solid Al(iPr-guan)3, molecular crystal, P-1 symmetry, primitive-cell Z = 2, hypothetical structure with the In analogue as template | r2SCAN+rVV10//rev-vdW-DF2 (remark: the same calculation in rev-vdW-DF2 missed its lab check on differences between like compounds; melting and decomposition are ignored) | log10 of the vapor pressure in Pa (25 °C): -9.7 | log10 of the vapor pressure in Pa (200 °C): 0.2 | log10 of the vapor pressure in Pa (250 °C): 1.8 | log10 of the vapor pressure in Pa (300 °C): 3.1 | sublimation temperature at a vapor pressure of 1 Torr: 535 K
solid Cu(C9H15N2)2 (C9H15N2 has SMILES CCN=C(C)C=C1CCC[N-]1), crystal of discrete molecules packed in C2/c, 2 f.u. in the primitive cell | rev-vdW-DF2 (remark: this method missed its lab check on differences between like compounds; melting and decomposition are ignored; this method overstates metal-organics' vapor pressures, on average over tenfold; this functional's sublimation energies depend on the pseudopotentials) | log10 of the vapor pressure in Pa (25 °C): -5.4 | log10 of the vapor pressure in Pa (125 °C): 0.6 | log10 of the vapor pressure in Pa (175 °C): 2.6 | log10 of the vapor pressure in Pa (225 °C): 4.1 | sublimation temperature at a vapor pressure of 1 Torr: 436 K
solid Co(C6H12N3S2)3 (C6H12N3S2 has SMILES CN(C)C(=S)N=C([S-])N(C)C), molecular crystal, space group Pca21, 4 formula units per primitive cell | rev-vdW-DF2 (remark: this method missed its lab check on differences between like compounds; melting and decomposition are ignored; this method overstates metal-organics' vapor pressures, on average over tenfold; a very soft mode may overstate the entropy and pressure; this functional's sublimation energies depend on the pseudopotentials) | log10 of the vapor pressure in Pa (25 °C): -19.0 | log10 of the vapor pressure in Pa (300 °C): 0.3 | log10 of the vapor pressure in Pa (350 °C): 1.9 | log10 of the vapor pressure in Pa (400 °C): 3.3 | sublimation temperature at a vapor pressure of 1 Torr: 630 K
crystalline BCl$_{3}$, crystal of discrete molecules packed in P63/m, 2 f.u. in the primitive cell | rev-vdW-DF2 (remark: this method missed its lab check on differences between like compounds; melting and decomposition are ignored; this functional's sublimation energies depend on the pseudopotentials) | log10 of the vapor pressure in Pa (-150 °C): -3.2 | log10 of the vapor pressure in Pa (-100 °C): 1.6 | log10 of the vapor pressure in Pa (-50 °C): 4.2 | log10 of the vapor pressure in Pa (25 °C): 6.3 | sublimation temperature at a vapor pressure of 1 Torr: 182 K
crystalline In$_{2}$I$_{6}$, molecular crystal, P21/c symmetry, primitive-cell Z = 2, hypothetical structure with the Ga analogue as template | r2SCAN-D4//rev-vdW-DF2 (remark: the same calculation in rev-vdW-DF2 missed its lab check on differences between like compounds; melting and decomposition are ignored; the real compound may be bridged, and far less volatile) | log10 of the vapor pressure in Pa (25 °C): -0.9 | log10 of the vapor pressure in Pa (150 °C): 4.2 | log10 of the vapor pressure in Pa (200 °C): 5.5 | log10 of the vapor pressure in Pa (250 °C): 6.5 | sublimation temperature at a vapor pressure of 1 Torr: 361 K
crystalline Mo$_{2}$Cl$_{10}$, crystal of discrete molecules packed in C2/m, 3 f.u. in the primitive cell | r2SCAN+rVV10//rev-vdW-DF2 (remark: the same calculation in rev-vdW-DF2 missed its lab check on differences between like compounds; melting and decomposition are ignored; the crystal's vibrations may need more k-points; the crystal's electronic state is unsure) | log10 of the vapor pressure in Pa (25 °C): -1.1 | log10 of the vapor pressure in Pa (50 °C): 0.2 | log10 of the vapor pressure in Pa (100 °C): 2.2 | log10 of the vapor pressure in Pa (150 °C): 3.7 | sublimation temperature at a vapor pressure of 1 Torr: 372 K
solid Ni(C4H10O2PS2)2 (C4H10O2PS2 has SMILES CCOP(=S)([S-])OCC), molecular crystal, space group P21/c, 2 formula units per primitive cell | r2SCAN-D4//rev-vdW-DF2 (remark: the same calculation in rev-vdW-DF2 missed its lab check on differences between like compounds; melting and decomposition are ignored; this method overstates metal-organics' vapor pressures, on average over tenfold; a very soft mode may overstate the entropy and pressure) | log10 of the vapor pressure in Pa (25 °C): -4.9 | log10 of the vapor pressure in Pa (125 °C): 1.4 | log10 of the vapor pressure in Pa (175 °C): 3.5 | log10 of the vapor pressure in Pa (225 °C): 5.1 | sublimation temperature at a vapor pressure of 1 Torr: 415 K
crystalline Sn(NO$_{3}$)$_{4}$, crystal of discrete molecules packed in P21/c, 4 f.u. in the primitive cell | rev-vdW-DF2 (remark: this method missed its lab check on differences between like compounds; melting and decomposition are ignored; this functional's sublimation energies depend on the pseudopotentials) | log10 of the vapor pressure in Pa (-25 °C): -0.5 | log10 of the vapor pressure in Pa (25 °C): 2.3 | log10 of the vapor pressure in Pa (75 °C): 4.2 | sublimation temperature at a vapor pressure of 1 Torr: 295 K
crystalline ZrBr$_{4}$, molecular crystal, space group Pa-3, 8 formula units per primitive cell, hypothetical packing copied from the Ti analogue | PBE0-D4//rev-vdW-DF2 (remark: the same calculation in rev-vdW-DF2 missed its lab check on differences between like compounds; melting and decomposition are ignored; may be wrong, to judge by measurements; the real compound may be bridged, and far less volatile) | log10 of the vapor pressure in Pa (-50 °C): -2.2 | log10 of the vapor pressure in Pa (0 °C): 0.7 | log10 of the vapor pressure in Pa (25 °C): 1.7 | log10 of the vapor pressure in Pa (50 °C): 2.6 | sublimation temperature at a vapor pressure of 1 Torr: 309 K
solid C2H4Cl6Si2 (SMILES Cl[Si](Cl)(Cl)CC[Si](Cl)(Cl)Cl), crystal of discrete molecules packed in P21/c, 2 f.u. in the primitive cell | r2SCAN-D4//rev-vdW-DF2 (remark: the same calculation in rev-vdW-DF2 missed its lab check on differences between like compounds; melting and decomposition are ignored) | log10 of the vapor pressure in Pa (0 °C): 1.6 | log10 of the vapor pressure in Pa (25 °C): 2.8 | log10 of the vapor pressure in Pa (50 °C): 3.8 | log10 of the vapor pressure in Pa (100 °C): 5.4 | sublimation temperature at a vapor pressure of 1 Torr: 283 K
crystalline Ir(acac)3, molecular crystal, P21/c symmetry, primitive-cell Z = 4, hypothetical structure with the Cr analogue as template | r2SCAN+rVV10//rev-vdW-DF2 (remark: the same calculation in rev-vdW-DF2 missed its lab check on differences between like compounds; melting and decomposition are ignored) | log10 of the vapor pressure in Pa (25 °C): -7.1 | log10 of the vapor pressure in Pa (125 °C): -0.6 | log10 of the vapor pressure in Pa (175 °C): 1.6 | log10 of the vapor pressure in Pa (225 °C): 3.3 | sublimation temperature at a vapor pressure of 1 Torr: 463 K
crystalline CrO$_{2}$F$_{2}$, 4-formula-unit primitive cell of the layered P21/c crystal | r2SCAN-D4//rev-vdW-DF2 (remark: the same calculation in rev-vdW-DF2 missed its lab check on differences between like compounds; melting and decomposition are ignored; the volume may be wrong, to judge by measurements; the crystal's bond lengths may be wrong, to judge by measurements) | log10 of the vapor pressure in Pa (-175 °C): -5.1 | log10 of the vapor pressure in Pa (-125 °C): 1.5 | log10 of the vapor pressure in Pa (25 °C): 7.7 | sublimation temperature at a vapor pressure of 1 Torr: 156 K
solid C8H18Ge2 (SMILES [CH3][Ge]([CH3])([CH3])[C]#[C][Ge]([CH3])([CH3])[CH3]), molecular crystal, P21/c symmetry, primitive-cell Z = 2, hypothetical structure with the Si analogue as template | r2SCAN+rVV10//rev-vdW-DF2 (remark: the same calculation in rev-vdW-DF2 missed its lab check on differences between like compounds; melting and decomposition are ignored; a very soft mode may overstate the entropy and pressure) | log10 of the vapor pressure in Pa (-50 °C): -1.4 | log10 of the vapor pressure in Pa (0 °C): 1.9 | log10 of the vapor pressure in Pa (25 °C): 3.1 | log10 of the vapor pressure in Pa (50 °C): 4.1 | sublimation temperature at a vapor pressure of 1 Torr: 277 K
solid Ga(C4H11N)(Me)Cl2 (C4H11N has SMILES CC(C)(C)N), molecular crystal, space group P212121, 4 formula units per primitive cell, hypothetical packing copied from the Al analogue | r2SCAN-D4//rev-vdW-DF2 (remark: the same calculation in rev-vdW-DF2 missed its lab check on differences between like compounds; melting and decomposition are ignored; this method overstates metal-organics' vapor pressures, on average over tenfold) | log10 of the vapor pressure in Pa (25 °C): -2.5 | log10 of the vapor pressure in Pa (100 °C): 1.3 | log10 of the vapor pressure in Pa (150 °C): 3.0 | log10 of the vapor pressure in Pa (200 °C): 4.4 | sublimation temperature at a vapor pressure of 1 Torr: 396 K
crystalline SiH$_{3}$I, crystal of discrete molecules packed in P21/c, 4 f.u. in the primitive cell | rev-vdW-DF2 (remark: this method missed its lab check on differences between like compounds; melting and decomposition are ignored; this functional's sublimation energies depend on the pseudopotentials) | log10 of the vapor pressure in Pa (-100 °C): -0.5 | log10 of the vapor pressure in Pa (-50 °C): 2.5 | log10 of the vapor pressure in Pa (0 °C): 4.4 | log10 of the vapor pressure in Pa (25 °C): 5.1 | sublimation temperature at a vapor pressure of 1 Torr: 215 K
solid Ta(C2H6Te)Cl5 (C2H6Te has SMILES C[Te]C), molecular crystal, space group Cmc21, 2 formula units per primitive cell | r2SCAN+rVV10//rev-vdW-DF2 (remark: the same calculation in rev-vdW-DF2 missed its lab check on differences between like compounds; melting and decomposition are ignored) | log10 of the vapor pressure in Pa (25 °C): -2.2 | log10 of the vapor pressure in Pa (75 °C): 0.3 | log10 of the vapor pressure in Pa (125 °C): 2.2 | log10 of the vapor pressure in Pa (175 °C): 3.7 | sublimation temperature at a vapor pressure of 1 Torr: 395 K
crystalline WF$_{6}$, crystal of discrete molecules packed in Pnma, primitive cell of 4 f.u. | r2SCAN-D4//rev-vdW-DF2 (remark: the same calculation in rev-vdW-DF2 missed its lab check on differences between like compounds; melting and decomposition are ignored; the volume may be wrong, to judge by measurements) | log10 of the vapor pressure in Pa (-150 °C): -3.9 | log10 of the vapor pressure in Pa (-100 °C): 1.1 | log10 of the vapor pressure in Pa (-50 °C): 3.8 | log10 of the vapor pressure in Pa (25 °C): 6.2 | sublimation temperature at a vapor pressure of 1 Torr: 189 K
crystalline Re(CO)$_{5}$Br, crystal of discrete molecules packed in Pnma, primitive cell of 4 f.u. | PBE0-D4//rev-vdW-DF2 (remark: the same calculation in rev-vdW-DF2 missed its lab check on differences between like compounds; melting and decomposition are ignored; this method overstates metal-organics' vapor pressures, on average over tenfold) | log10 of the vapor pressure in Pa (0 °C): -2.2 | log10 of the vapor pressure in Pa (25 °C): -0.7 | log10 of the vapor pressure in Pa (50 °C): 0.6 | log10 of the vapor pressure in Pa (100 °C): 2.6 | sublimation temperature at a vapor pressure of 1 Torr: 361 K
solid Hf(C8H13O3)2(OiPr)2 (C8H13O3 has SMILES CC([O-])=CC(=O)OC(C)(C)C), crystal of discrete molecules packed in C2/c, 2 f.u. in the primitive cell | r2SCAN-D4//rev-vdW-DF2 (remark: the same calculation in rev-vdW-DF2 missed its lab check on differences between like compounds; melting and decomposition are ignored; this method overstates metal-organics' vapor pressures, on average over tenfold; a very soft mode may overstate the entropy and pressure) | log10 of the vapor pressure in Pa (25 °C): -1.1 | log10 of the vapor pressure in Pa (100 °C): 3.0 | log10 of the vapor pressure in Pa (150 °C): 5.0 | log10 of the vapor pressure in Pa (200 °C): 6.5 | sublimation temperature at a vapor pressure of 1 Torr: 354 K
solid In2(OtBu)6, molecular crystal, space group P-1, 1 formula unit per primitive cell, an ordered model of a disordered crystal | r2SCAN-D4//rev-vdW-DF2 (remark: the same calculation in rev-vdW-DF2 missed its lab check on differences between like compounds; melting and decomposition are ignored; this method overstates metal-organics' vapor pressures, on average over tenfold; a very soft mode may overstate the entropy and pressure) | log10 of the vapor pressure in Pa (25 °C): -2.3 | log10 of the vapor pressure in Pa (125 °C): 3.1 | log10 of the vapor pressure in Pa (175 °C): 4.9 | log10 of the vapor pressure in Pa (225 °C): 6.3 | sublimation temperature at a vapor pressure of 1 Torr: 376 K
solid Al2(C7H13N2)2(Me)4 (C7H13N2 has SMILES CC(C)[N-]C1=NCCC1), molecular crystal, space group P21/c, 2 formula units per primitive cell | rev-vdW-DF2 (remark: this method missed its lab check on differences between like compounds; melting and decomposition are ignored; this method overstates metal-organics' vapor pressures, on average over tenfold; this functional's sublimation energies depend on the pseudopotentials) | log10 of the vapor pressure in Pa (25 °C): -2.3 | log10 of the vapor pressure in Pa (50 °C): -0.7 | log10 of the vapor pressure in Pa (100 °C): 1.9 | log10 of the vapor pressure in Pa (150 °C): 3.8 | sublimation temperature at a vapor pressure of 1 Torr: 379 K
solid Pd(C9H12F6NO2)2 (C9H12F6NO2 has SMILES COCCN=C(C)CC([O-])(C(F)(F)F)C(F)(F)F), molecular crystal, space group P-1, Z = 1 in the primitive cell | r2SCAN+rVV10//rev-vdW-DF2 (remark: the same calculation in rev-vdW-DF2 missed its lab check on differences between like compounds; melting and decomposition are ignored) | log10 of the vapor pressure in Pa (25 °C): -12.2 | log10 of the vapor pressure in Pa (175 °C): -1.8 | log10 of the vapor pressure in Pa (225 °C): 0.3 | log10 of the vapor pressure in Pa (275 °C): 1.9 | sublimation temperature at a vapor pressure of 1 Torr: 555 K
solid W(dmamp)2(NtBu)2, molecular crystal, space group P-1, 2 formula units per primitive cell | r2SCAN-D4//rev-vdW-DF2 (remark: the same calculation in rev-vdW-DF2 missed its lab check on differences between like compounds; melting and decomposition are ignored; this method overstates metal-organics' vapor pressures, on average over tenfold) | log10 of the vapor pressure in Pa (25 °C): -1.2 | log10 of the vapor pressure in Pa (100 °C): 2.7 | log10 of the vapor pressure in Pa (150 °C): 4.5 | log10 of the vapor pressure in Pa (200 °C): 5.9 | sublimation temperature at a vapor pressure of 1 Torr: 360 K
solid Co(C14H24N2)(C5H5) (C14H24N2 has SMILES C(C=NC1CCCCC1)=NC1CCCCC1), molecular crystal, space group P-1, 2 formula units per primitive cell | PBE0-D4//rev-vdW-DF2 (remark: the same calculation in rev-vdW-DF2 missed its lab check on differences between like compounds; melting and decomposition are ignored; this method overstates metal-organics' vapor pressures, on average over tenfold) | log10 of the vapor pressure in Pa (25 °C): -2.6 | log10 of the vapor pressure in Pa (150 °C): 3.3 | log10 of the vapor pressure in Pa (200 °C): 4.7 | log10 of the vapor pressure in Pa (250 °C): 5.9 | sublimation temperature at a vapor pressure of 1 Torr: 391 K